DFT results

Compound & Symmetry & Theory & net magnetic moment μ [μ_B/atom] \\
\hline
Al₂Y₆N & Fm3̄m & r2SCAN+rVV10 & 0.00 \\